Calculated properties

Q: What does r2SCAN give for Na₂LiCu₃Ge₆ (space group R32)?
A: The formation energy is 0.2 eV/atom.